Calculated properties

bare W(110), reaction [S]* + SiH(NMe2)3 → NMe2* + [S]SiH(NMe2)2* (SiH(NMe2)3 = tris(dimethylamino)silane) at a full inhibitor layer of butanethiol (bound by BuSH → C4H9* + S* + ½ H2; 2.7 per nm²), 1.48 nm² cell
functional: rev-vdW-DF2//r²SCAN+rVV10
remark: not checked against measurements; an unconfirmed saddle
transition-state energy referenced to the reactants at infinite separation: 2.18 eV
activation energy from the adsorbed state: 2.99 eV

SiPh(OMe)3 adsorbed on amorphous SiO2 with 4.1 F per nm², adsorbed without dissociation, 0.69/nm²
functional: rev-vdW-DF2//r²SCAN+rVV10
remark: not checked against measurements; one small patch, and a learned potential made the glass; the surface is metastable, as it has a lower form
electronic adsorption energy ΔE_ads, exothermic negative: -0.73 eV

gas-phase abstraction Ru(PhEt)(chd) + H → Ru(cyclo[CH2CHCHCHCHCH])(PhEt) + H2, PhEt: ethylbenzene, chd: 1,3-cyclohexadiene
functional: transition-state theory with Eckart tunneling on PW6B95-D3(BJ)//ωB97X-D3(BJ)
remark: not checked against measurements
log₁₀ of the rate coefficient in cm³ molecule⁻¹ s⁻¹ at 100 °C in the high-pressure limit: -11.7
log₁₀ of the rate coefficient in cm³ molecule⁻¹ s⁻¹ at 200 °C in the high-pressure limit: -11.6
log₁₀ of the rate coefficient in cm³ molecule⁻¹ s⁻¹ at 300 °C in the high-pressure limit: -11.4
log₁₀ of the rate coefficient in cm³ molecule⁻¹ s⁻¹ at 400 °C in the high-pressure limit: -11.3

gaseous MnO, name: manganese monoxide
functional: ωB97M-V//ωB97X-D3(BJ)
remark: not checked against measurements; spin-contaminated
AIE: 8.49 eV

dissociative electron capture by gaseous Si(CF3)2 to form the Si(CF3)⁻ anion and neutral CF3
functional: ωB97M-V//ωB97X-D3(BJ)
remark: not checked against measurements
minimum energy thermochemically required for the reaction at 0 K: 1.33 eV

ferroelectric LiO3Ta (R3c, rhombohedral), point defect F_O
functional: DD-RSH-CAM
remark: this method missed its lab check on levels
zero-phonon energy for hole capture at a centre of charge 0: 5.94 eV
dFC (hole capture, initial charge state 0): 1.04 eV
mean phonon energy Eph for capture of a hole by the 0 charge state: 95 meV
Huang–Rhys factor S (lower bound, hole capture, q = 0): 11.0
classical barrier ΔEb for non-radiative hole capture in the 0 charge state: 5.74 eV
vertical emission energy for radiative hole capture by the 0 state: 4.89 eV

anatase TiO2 with 2 P for Ti and 2 N for O in 8 formula units, lowest arrangement found, stress-free
functional: r²SCAN+rVV10
remark: this method missed its lab check; the rutile cell is partly reconstructed; these methods wrongly put other TiO2 phases below rutile
total energy referenced to the rutile polymorph: -65.6 meV per formula unit

HfZrO4 (Pc), C on O's site next to a vacancy of O, an ordered alloy, in its lowest form at each charge
functional: DD-r²SCAN
remark: not checked against measurements
relaxation volume of the defect with charge +2, electron chemical potential at the VBM: 3.3 Å^3
relaxation volume for q = +2, EF at the CBM: 7.6 Å^3
dE_f/dε_∥ ((001) biaxial strain, tension positive, charge state +2, EF = E_VBM): -58 meV/%
rate of change of formation energy with axial tensile strain, stress applied along [100] only, charge +2, electron chemical potential at the valence band maximum: -6 meV/%

HfO2 on the Ga-terminated GaAs(001) surface, mean line of the regular O atoms inside the amorphous HfO2 in a stack
functional: PBEsol on HSE06 geometries
remark: one small model of the interface
RMS deviation of per-atom initial-state O 1s shifts from their mean: 0.25 eV

a single W adatom on Cu(111) with In in a quarter of its top layer
functional: transition-state theory on r²SCAN+rVV10
remark: not checked against measurements; the adatom is metastable, as it's lower once it enters or rearranges the surface; functionals disagree on its spin; the added element's arrangement is assumed; the prefactor is assumed, and may be tenfold off
Γex per path for adatom exchange with a surface atom at 25 °C: 0.064 s⁻¹
Γex per path for adatom exchange with a surface atom at 100 °C: 32 s⁻¹
Γex per path for adatom exchange with a surface atom at 250 °C: 39000 s⁻¹
Γex per path for adatom exchange with a surface atom at 400 °C: 2e+06 s⁻¹

gas-phase reaction Hf(CH3O)(MeCp)2(CH3) → Hf(cyclo[C(CH2)CHCHCHCH])(MeCp)(CH3) + CH3OH
functional: transition-state theory on ωB97M(2)//PBE0-D3(BJ) with Lindemann falloff
remark: the same calculation in ωB97M-V missed its lab check on main-group rates; the saddle lies below the separated products
log10 of the first-order rate constant in s⁻¹ at 300 °C under 100 Pa of N2: -6.0

amorphous indium gallium zinc oxide with an atomic ratio of In:Ga:Zn = 2:1:2, In atom (bonded to 6 O at 2.07 to 2.44 Å), no defects, quench #1
functional: r2SCAN
remark: such values missed their lab check, which had only other elements; a learned potential made the glass
C_Q (e²qQ/h) of ¹¹⁵In: -235 MHz
EFG asymmetry parameter η: 0.48

YAlGe (Cmcm), r2SCAN structure, axes a < c < b
functional: r2SCAN
G/A (ballistic) across (001): 0.333 ×10¹⁵ S/m²
G/A (ballistic) across (100): 0.460 ×10¹⁵ S/m²
G/A (ballistic) across (010): 0.271 ×10¹⁵ S/m²
G/A (ballistic) across (110): 0.440 ×10¹⁵ S/m²
G/A (ballistic) across (101): 0.411 ×10¹⁵ S/m²
G/A (ballistic) across (011): 0.328 ×10¹⁵ S/m²

RhCl(CO)2 + SiH(CH3)3 → RhH(CO)2 + SiCl(CH3)3 TS (ligand exchange, gas phase), step 1 of 2 along the singlet reaction coordinate
functional: ωB97X-D3(BJ)
Rh-Cl internuclear distance for the bond broken in going from reactants to products: 2.31 angstrom
MBO(Rh–Cl) for the bond broken during the reaction: 0.81
Si-H internuclear distance for the bond broken in going from reactants to products: 2.06 angstrom
MBO(Si–H) for the bond broken during the reaction: 0.20
d(Rh–H) for the bond formed by the reaction: 1.58 angstrom
Rh-H Mayer bond order (bond formed by the reaction): 0.73

hydroxylated anatase TiO2(001), with 4.7 terminal OH per nm², etch step *Ti + *OH + HF(g) + H2O(g) → *Ti-F + H2O(g) + H2O(g) (HF turning OH into H2O, with H2O as the proton's relay), 1.28 nm² cell
functional: HSE06-D3(BJ)//r²SCAN+rVV10
remark: not checked against measurements
activation barrier relative to the adsorbed state: 0.66 eV
energy of the TS referenced to the separated reactants: -0.80 eV

second transition state in the aqueous cleavage of the Si-Cl bond of SiH3-Cl by water, 3 further explicit waters, in pure water, associative path; at this point: Si-Cl breaks and H transfer
functional: B3LYP-D4/C-PCM
Si-Cl bond distance (bond to the leaving group): 2.630 angstrom
magnitude of the imaginary vibrational frequency: 527 cm-1